ωB97M-V//ωB97X-D3(BJ) run on unimolecular decomposition C2F3Br⁻ → CF2 + CFBr⁻ in vacuum, parent molecule: bromotrifluoroethylene (remark: not checked against measurements) finished: ΔE of dissociation at 0 K = 2.87 eV